MnNi2Ga (P4/mmm)
functional: PBEsol+SOC
net magnetic moment μ: 1.06 Bohr magnetons per atom
experiment: MnNi2Ga (L21, Fm-3m): saturation moment per atom 1.04 μB (spontaneous magnetisation at 4.2 or 5 K)

Ta3Ru3Cu4 (P3m1)
functional: MACE-MPA-0 (machine-learned potential)
shear modulus (VRH average): 51.37 GPa
isotropic Young's modulus in the Voigt–Reuss–Hill (VRH) scheme: 139.9 GPa
C11: 274.1 GPa
C12: 187.2 GPa
C13: 87.90 GPa
C33: 265.1 GPa

Ag2Te3 (R-3m)
functional: HSE06+D3(BJ)
formation energy from the elements: 0.03 eV atom⁻¹

LiInO2 (R-3m)
functional: HSE06 hybrid DFT
calculated lowest direct band-gap energy E_dir: 3.406 eV

CuBC4N4 (P-43m)
functional: DFT-LDA
remark: doubtful
directional harmonic mean hole mass ⟨1/mh*⟩⁻¹: 4.787 m_e

Mn3AlB4 (Pmmm), (001) plane strained biaxially by +2%
functional: DFT (PBEsol)
E(ε) − E(0): 10.63 meV atom⁻¹
direction-averaged in-plane stress σip (positive for tension): 9.994 GPa

Si (Ia-3), under uniaxial strain of +2.4% in the [001] direction
functional: GFN1-xTB (tight binding)
E(ε) − E(0): 4.434 meV atom⁻¹
uniaxial stress (tension positive): 2.893 GPa

Al4Ru5 (I4/mmm)
functional: r2SCAN meta-GGA
ρ_calc: 7.899 g/cm^3
mean nearest-neighbour distance: 2.653 Å
unit-cell parameter a: 2.751 Å
c-axis length: 34.08 Å
Al-site bond length averaged over the 12 nearest neighbours: 2.778 Å

VSi (P213)
functional: r2SCAN+rVV10
density of states within about 0.2 eV of the Fermi energy: 0.444 states/eV per atom

Sr2YO3 (P-3m1), P-3m1 order with 17% unlike pairs
functional: SCAN+rVV10
remark: doubtful: it includes the strain energy of another functional's geometry
formation energy from the elements: -3.09 eV atom⁻¹

C6H6BFO2 (P21/c), (010) plane strained biaxially by +1%
functional: HSE06+D3
unit-cell parameter a: 5.676 Å
length of lattice vector b: 4.945 Å
c-axis length: 22.27 Å
ρ_calc: 1.487 g/cm^3
mean nearest-neighbour distance: 1.128 Å
shortest F–neighbor distance in the first coordination shell: 1.356 Å

HgZnSe2 (Cm), under uniaxial strain of +0.75% in the [11-20] direction
functional: PET-MAD-S 1.6 (machine-learned potential)
mean atomic volume: 26.2 A^3/atom